DFT results

| Formula | Symmetry | System | Method | Remark | Result |
|---|---|---|---|---|---|
| RhAl | Pm-3m | in shear on (112) along [-1-11], other stresses relaxed | r²SCAN | - | strain perpendicular to the slip plane at a shear strain of 1.4% 0.0 %; strain perpendicular to the slip plane at a shear strain of 3.5% 0.3 %; strain perpendicular to the slip plane at a shear strain of 7% 1.1 %; strain perpendicular to the slip plane at a shear strain of 10.5% 1.9 %; strain perpendicular to the slip plane at a shear strain of 14% 2.5 %; strain perpendicular to the slip plane at a shear strain of 17.5% 3.1 % |
| hexagonal TaN | P6̄m2, hexagonal | WC prototype, fully relaxed shear in the (0001)[11̄00] slip system | r²SCAN | - | strain perpendicular to the slip plane at a shear strain of 17.5% 1.3 %; strain perpendicular to the slip plane at a shear strain of 19.2% 1.4 %; strain perpendicular to the slip plane at a shear strain of 21% 1.5 % |
| Si | Fd-3m | ordered alloy with As on 1 of 8 Si sites, neutral Si7As cell of symmetry P-43m, in shear on (111) along [11-2], other stresses relaxed | r²SCAN | - | strain perpendicular to the slip plane at a shear strain of 21% 1.4 %; strain perpendicular to the slip plane at a shear strain of 24.5% 1.2 %; strain perpendicular to the slip plane at a shear strain of 28% 1.0 %; strain perpendicular to the slip plane at a shear strain of 31.5% 0.6 %; strain perpendicular to the slip plane at a shear strain of 35% 0.2 %; strain perpendicular to the slip plane at a shear strain of 38.5% -0.2 % |
| hexagonal AlN | P6₃mc, hexagonal | hexagonal wurtzite, stretched by the same strain along both axes in (0001), thickness unconstrained | r²SCAN | - | strain along the plane normal under 0.8% biaxial strain -0.4 %; strain along the plane normal under 2% biaxial strain -1.1 %; strain along the plane normal under 4% biaxial strain -2.4 %; strain along the plane normal under 5% biaxial strain -3.3 %; strain along the plane normal under 6% biaxial strain -4.1 %; strain along the plane normal under 7% biaxial strain -5.4 % |
| cubic Ta | Im3̄m, cubic | sheared along [100] on (001), cell otherwise free to relax | r²SCAN | - | strain perpendicular to the slip plane at a shear strain of 21% 0.6 %; strain perpendicular to the slip plane at a shear strain of 21.9% 0.2 %; strain perpendicular to the slip plane at a shear strain of 22.3% -0.2 % |
| cubic NiAl | Pm3̄m, cubic | sheared along [001] on (110), cell otherwise free to relax | r²SCAN | past the first instability in r2SCAN | strain perpendicular to the slip plane at a shear strain of 21% 6.3 %; strain perpendicular to the slip plane at a shear strain of 24.5% 7.9 %; strain perpendicular to the slip plane at a shear strain of 28% 9.5 %; strain perpendicular to the slip plane at a shear strain of 31.5% 11.1 % |
| MgO | Fm-3m | in shear on (111) along [1-10], other stresses relaxed | r²SCAN | past the first instability in r2SCAN | strain perpendicular to the slip plane at a shear strain of 17.5% 2.4 %; strain perpendicular to the slip plane at a shear strain of 21% 3.4 %; strain perpendicular to the slip plane at a shear strain of 24.5% 4.3 %; strain perpendicular to the slip plane at a shear strain of 26.2% 4.8 %; strain perpendicular to the slip plane at a shear strain of 28% 5.3 %; strain perpendicular to the slip plane at a shear strain of 31.5% 6.3 % |
| cubic W | Im3̄m, cubic | under equibiaxial tensile strain in the (110) plane, relaxed along the normal | r²SCAN | - | strain along the plane normal under 0.8% biaxial strain -0.6 %; strain along the plane normal under 2% biaxial strain -1.6 %; strain along the plane normal under 4% biaxial strain -3.2 %; strain along the plane normal under 6% biaxial strain -4.9 %; strain along the plane normal under 8% biaxial strain -6.8 % |
| GaN | P63mc | wurtzite structure, in shear on (0001) along [2-1-10], other stresses relaxed | r²SCAN | - | strain perpendicular to the slip plane at a shear strain of 21% 0.5 %; strain perpendicular to the slip plane at a shear strain of 24.5% 0.6 %; strain perpendicular to the slip plane at a shear strain of 28% 0.7 %; strain perpendicular to the slip plane at a shear strain of 31.5% 0.6 %; strain perpendicular to the slip plane at a shear strain of 35% 0.5 % |
| TiN | Fm-3m | in biaxial tension in (100), equal strains in the plane, free along its normal | r²SCAN | - | strain along the plane normal under 0.8% biaxial strain -0.3 %; strain along the plane normal under 2% biaxial strain -0.8 %; strain along the plane normal under 4% biaxial strain -1.6 % |
| hexagonal SiC | P6₃mc, hexagonal | 4H structure, (112̄0) plane under equal biaxial tensile strain, unconstrained out of plane | r²SCAN | - | strain along the plane normal under 12% biaxial strain -1.4 %; strain along the plane normal under 14% biaxial strain -1.4 %; strain along the plane normal under 16% biaxial strain -1.4 %; strain along the plane normal under 18% biaxial strain -1.3 %; strain along the plane normal under 20% biaxial strain -1.3 % |
| Pt | Fm-3m | in shear on (111) along [1-10], other stresses relaxed | r²SCAN | a lower, probably false magnetic state was set aside | strain perpendicular to the slip plane at a shear strain of 7% 1.6 % |
| hexagonal C | P6₃/mmc, hexagonal | graphite-like structure, under pure shear stress on (0001) along [21̄1̄0] | r2SCAN+rVV10 | - | strain perpendicular to the slip plane at a shear strain of 1.4% 0.0 %; strain perpendicular to the slip plane at a shear strain of 3.5% 0.1 %; strain perpendicular to the slip plane at a shear strain of 7% 0.2 %; strain perpendicular to the slip plane at a shear strain of 8.8% 0.4 %; strain perpendicular to the slip plane at a shear strain of 10.1% 0.5 %; strain perpendicular to the slip plane at a shear strain of 10.5% 0.5 % |
| WSi2 | I4/mmm | C11b structure, in biaxial tension in (001), equal strains in the plane, free along its normal | r²SCAN | - | strain along the plane normal under 12% biaxial strain -2.8 % |
| cubic Rh | Fm3̄m, cubic | sheared along [11̄0] on (111), cell otherwise free to relax | r²SCAN | - | strain perpendicular to the slip plane at a shear strain of 1.4% 0.0 %; strain perpendicular to the slip plane at a shear strain of 3.5% 0.1 %; strain perpendicular to the slip plane at a shear strain of 7% 0.4 %; strain perpendicular to the slip plane at a shear strain of 10.5% 0.9 %; strain perpendicular to the slip plane at a shear strain of 12.2% 1.2 %; strain perpendicular to the slip plane at a shear strain of 14% 1.6 % |
| Al2O3 | R-3c | corundum-type structure, in shear on (01-12) along [01-1-1], other stresses relaxed | r²SCAN | - | strain perpendicular to the slip plane at a shear strain of 1.4% 0.0 %; strain perpendicular to the slip plane at a shear strain of 3.5% 0.0 %; strain perpendicular to the slip plane at a shear strain of 7% 0.1 %; strain perpendicular to the slip plane at a shear strain of 10.5% 0.3 %; strain perpendicular to the slip plane at a shear strain of 14% 0.6 %; strain perpendicular to the slip plane at a shear strain of 17.5% 1.0 % |
| cubic Cu | Fm3̄m, cubic | sheared along [1̄1̄2] on (111), cell otherwise free to relax | r²SCAN | past the first instability in r2SCAN | strain perpendicular to the slip plane at a shear strain of 14% 1.5 %; strain perpendicular to the slip plane at a shear strain of 17.5% 2.5 %; strain perpendicular to the slip plane at a shear strain of 21% 3.7 %; strain perpendicular to the slip plane at a shear strain of 24.5% 5.1 %; strain perpendicular to the slip plane at a shear strain of 28% 6.5 %; strain perpendicular to the slip plane at a shear strain of 31.5% 8.0 % |
| trigonal La₂O₃ | P3̄m1, trigonal | A-type structure, in shear on (0001) along [-12-10], other stresses relaxed | r²SCAN | the structure may change to another form before the highest stress; the indices depend on the axes' setting, which may be turned 180° about c from the usual one | strain perpendicular to the slip plane at a shear strain of 45.5% 11.5 %; strain perpendicular to the slip plane at a shear strain of 49% 12.1 % |
| cubic RuAl | Pm3̄m, cubic | sheared along [111̄] on (123), cell otherwise free to relax | r²SCAN | run without spin, though a magnetic state lies lower at the highest stress | strain perpendicular to the slip plane at a shear strain of 1.4% -0.1 %; strain perpendicular to the slip plane at a shear strain of 3.5% -0.2 %; strain perpendicular to the slip plane at a shear strain of 7% -0.1 %; strain perpendicular to the slip plane at a shear strain of 10.5% 0.2 %; strain perpendicular to the slip plane at a shear strain of 14% 0.8 %; strain perpendicular to the slip plane at a shear strain of 17.5% 1.7 % |
| cubic Ir | Fm3̄m, cubic | sheared along [112̄] on (111), cell otherwise free to relax | r²SCAN | past the first instability in r2SCAN | strain perpendicular to the slip plane at a shear strain of 12.2% 1.2 %; strain perpendicular to the slip plane at a shear strain of 14% 1.6 %; strain perpendicular to the slip plane at a shear strain of 15% 1.9 %; strain perpendicular to the slip plane at a shear strain of 17.5% 2.5 % |
| cubic Al | Fm3̄m, cubic | under equibiaxial tensile strain in the (111) plane, relaxed along the normal | r²SCAN | - | strain along the plane normal under 12% biaxial strain -8.7 %; strain along the plane normal under 13% biaxial strain -9.5 %; strain along the plane normal under 14% biaxial strain -10.4 % |
| Mo | Im-3m | in shear on (123) along [-1-11], other stresses relaxed | r²SCAN | - | strain perpendicular to the slip plane at a shear strain of 19.2% 1.1 %; strain perpendicular to the slip plane at a shear strain of 21% 1.4 % |
| cubic CoSi₂ | Fm3̄m, cubic | fluorite structure, (111)[1̄1̄2] shear, other stress components relaxed | r²SCAN | past the first instability in r2SCAN | strain perpendicular to the slip plane at a shear strain of 14% -1.7 %; strain perpendicular to the slip plane at a shear strain of 17.5% -2.6 %; strain perpendicular to the slip plane at a shear strain of 21% -3.2 %; strain perpendicular to the slip plane at a shear strain of 24.5% -3.8 %; strain perpendicular to the slip plane at a shear strain of 28% -4.9 %; strain perpendicular to the slip plane at a shear strain of 31.5% -5.2 % |
| Ti | P63/mmc | in shear on (0001) along [2-1-10], other stresses relaxed | r²SCAN | in r2SCAN the structure is unstable, or nearly so, even before it's strained | strain perpendicular to the slip plane at a shear strain of 21% 0.4 % |